First-principles data

Calculations on the (110) surface of zinc-blende InSb (F-43m) (9.2 Å film) with PBEsol yield a surface energy of 0.4 J/m².
With rigid-ion Morse (force field), we obtain for the ordered Mg0.8Zn0.2O(110) surface (C2/m, No. 12) (11.3 Å thick film) a surface energy of 2.3 J/m².
Calculations on the NbCrGe(10-10) surface (P-62m, No. 189) (11.6 Å thick film) with PET-OMat-S (machine-learned potential) yield a surface energy of 2.3 J/m².
Calculations on the (100) surface of rutile VO2 (P42/mnm) (11.3 Å film) with LDA yield a surface energy of 0.9 J/m².
Calculations on the (110) surface of RhAl3 (P4/mmm) (4.0 Å film) with LDA (remark: doubtful: it includes the strain energy of another functional's geometry) yield a surface energy of 1.7 J/m².
Calculations on the ε-indium sulphide(0001) surface (11.9 Å thick film) with PBE yield a surface energy of 0.1 J/m².
With PBE+U, we obtain for the Cu4OS(110) surface (P-43m, No. 215) (6.4 Å thick film) (remark: doubtful: it includes the strain energy of another functional's geometry) a surface energy of 0.5 J/m².
With PBE, we obtain for the (010) facet of sinoite (disilicon dinitride oxide) (8.3 Å thick film) a surface energy of 2.0 J/m².
With PBEsol, we obtain for the Ga3NPAs(010) surface (Cm, No. 8) (3.7 Å thick film) a surface energy of 0.6 J/m².
Calculations on the AlB2-type tantalum diboride(11-20) surface (P6/mmm, No. 191) (7.7 Å thick film) with rSCAN (remark: doubtful: it includes the strain energy of another functional's geometry) yield a surface energy of 2.3 J/m².
Calculations on the LiAgF2(10-10) surface (R-3m, No. 166) (4.3 Å thick film) with revPBE+D3(BJ) (remark: doubtful: it includes the strain energy of another functional's geometry) yield a surface energy of 1.1 J/m².
Calculations on the ZrTaC2(110) surface (P4/mmm, No. 123) (4.6 Å thick film) with LDA (remark: doubtful: it includes the strain energy of another functional's geometry) yield a surface energy of 2.2 J/m².
With PBE, we obtain for the (111) surface of NaTl-type LiCd (Fd-3m) (3.9 Å film) a surface energy of 0.5 J/m².
Calculations on the KLaHf2O6(100) surface (Imm2, No. 44) (11.7 Å thick film) with PBE yield a surface energy of 1.0 J/m².
With PET-OMat-S+D3(BJ) (machine-learned potential), we obtain for the ordered In0.5Ga0.5N(11-20) surface (P3m1, No. 156) (10.1 Å thick film) a surface energy of 1.5 J/m².
Calculations on the TiGeSi(110) surface (F222, No. 22) (4.3 Å thick film) with PBE yield a surface energy of 1.6 J/m².
With PBE, we obtain for the Cs2TlFeF6(110) surface (Fm-3m, No. 225) (13.3 Å thick film) a surface energy of 0.2 J/m².
With PBEsol, we obtain for the AlB2N3(100) surface (I-4m2, No. 119) (6.8 Å thick film) a surface energy of 2.3 J/m².
Calculations on the zinc silicon nitride(11-20) surface (R3m, No. 160) (6.1 Å thick film) with PET-OMAD-S (machine-learned potential) yield a surface energy of 1.2 J/m².
Calculations on the (11-20) facet of kotulskite (palladium monotelluride) (P63/mmc, No. 194) (6.3 Å thick film) with LDA (remark: doubtful: it includes the strain energy of another functional's geometry) yield a surface energy of 0.8 J/m².
Calculations on the FeB-type titanium monosilicide(001) surface (Pnma, No. 62) (9.8 Å thick film) with LDA yield a surface energy of 2.9 J/m².
Calculations on the (010) surface of In3GaTe4 (P-1) (13.9 Å film) with rev-vdW-DF2 (remark: doubtful: it includes the strain energy of another functional's geometry) yield a surface energy of 0.3 J/m².
Calculations on the rock-salt hafnium(III) nitride(001) surface (Fm-3m, No. 225) (9.0 Å thick film) with r2SCAN yield a surface energy of 1.7 J/m².
Calculations on the ordered Ga0.5Al0.5As0.5Sb0.5(11-20) surface (P3m1, No. 156) (8.3 Å thick film) with PBEsol yield a surface energy of 0.5 J/m².